Computed values

Crystal, System, Functional, Remark, Result
a-InGaZnO₄ model prepared by cooling at 270 K/ps, "Ga atom (bonded to 5 O; to 4 O without the defect; 3.85 Å from the defect) at an O vacancy holding one H (charge -1; as H on metal; the missing O was bonded to 1 In, 1 Ga and 1 Zn; nearest metals Zn at 1.6 Å, In at 2.0 Å, Ga at 2.5 Å, Zn at 3.1 Å and Zn at 3.5 Å)", r2SCAN, "such values missed their lab check; a learned potential made the glass; it may ionize in a larger cell; metals trap two of the electrons, and in HSE06 such forms are almost never as stable as charge +1; includes a lasting rearrangement of the glass; the sign means little, as η is near 1", quadrupole coupling C_Q of ⁷¹Ga -16.5 MHz; field-gradient asymmetry η 1
a-Ga₂O₃, "Ga atom (bonded to 4 O at 1.83 to 1.93 Å), defect-free, quenched sample 1", LAK on r2SCAN geometries, such values missed their lab check; a learned potential made the glass, quadrupole coupling C_Q of ⁷¹Ga -12.5 MHz
Ga-Zn-O in the amorphous phase (Ga:Zn at. ratio 2:1), "Ga atom (bonded to 4 O; 3.25 Å from the defect) at interstitial H (charge -1; as a hydroxyl; nearest metals Ga at 2.5 Å, Ga at 2.5 Å, Zn at 2.9 Å, Ga at 3.0 Å and Ga at 3.2 Å)", LAK on r2SCAN geometries, "such values missed their lab check; a learned potential made the glass; metals trap two of the electrons, and in HSE06 such forms are almost never as stable as charge +1; includes a lasting rearrangement of the glass", quadrupole coupling C_Q of ⁷¹Ga 18.8 MHz
amorphous InGaZnO_x (In/Ga/Zn molar ratio 1/3/6), "Ga atom (bonded to 4 O; 2.87 Å from the defect) at an O vacancy holding two H (charge 0; as two H on metals; the missing O was bonded to 1 Ga and 3 Zn; nearest metals Ga at 1.9 Å, Zn at 2.0 Å, Zn at 2.0 Å, Zn at 2.3 Å and Ga at 3.4 Å)", LAK on r2SCAN geometries, such values missed their lab check; a learned potential made the glass, quadrupole coupling C_Q of ⁷¹Ga -10.5 MHz
In-Ga-O in the amorphous phase (In:Ga at. ratio 1:2), "Ga atom (bonded to 6 O at 1.86 to 2.24 Å), defect-free, quenched sample 1", r2SCAN with semicore states, such values missed their lab check; a learned potential made the glass, quadrupole coupling C_Q of ⁷¹Ga -28.6 MHz
amorphous In-Ga-Zn oxide (In:Ga:Zn = 1:2:1), "Ga atom (bonded to 5 O at 1.84 to 2.09 Å), defect-free, quenched sample 1", LAK on r2SCAN geometries, such values missed their lab check; a learned potential made the glass, quadrupole coupling C_Q of ⁷¹Ga -11.5 MHz
amorphous In-Ga-Zn oxide (In:Ga:Zn = 1:1:4), "Ga atom (bonded to 4 O at 1.80 to 1.85 Å), defect-free, quenched sample 1", r2SCAN with semicore states, such values missed their lab check; a learned potential made the glass, quadrupole coupling C_Q of ⁷¹Ga -16.2 MHz